DFT results

When the Ta4W3(010) surface (space group Cm) (8.0 Å film) is calculated with HSEsol, the theoretical band gap is 0.0 eV.